First-principles data

compound, symmetry, system, functional, bandgap of the input band structure (HSE06 with SOC) [eV]
ZnBe₄S₅, Imm2, "temperature: 300, bands: hse06, carriers: holes, doping: 19", r2SCAN's bands fitted to HSE06's (with spin-orbit coupling), 3.83
ZrSeS, P3m1, "temperature: 300, bands: hse06, carriers: electrons, doping: 19", r2SCAN's bands fitted to HSE06's (with spin-orbit coupling), 0.95
orthorhombic CZSiS, -, "temperature: 300, bands: hse06, carriers: holes, doping: 19", r2SCAN's bands fitted to HSE06's (with spin-orbit coupling), 2.64
PdPtSeBr₂, Cm, "temperature: 300, bands: hse06, carriers: electrons, doping: 19", r2SCAN's bands fitted to HSE06's (with spin-orbit coupling), 1.44
NaScS2, R-3m, "temperature: 300, bands: hse06, carriers: holes, doping: 19", r2SCAN's bands fitted to HSE06's (with spin-orbit coupling), 2.70
Zn3Al2Te6, R3, -, r2SCAN's bands fitted to HSE06's (with spin-orbit coupling), 2.24
zirconium(IV) selenide (ZrSe₂), P-3m1, -, r2SCAN's bands fitted to HSE06's (with spin-orbit coupling), 0.43
ZnAl2As4, Pna21, "temperature: 300, bands: hse06, carriers: holes, doping: 19", r2SCAN's bands fitted to HSE06's (with spin-orbit coupling), 1.87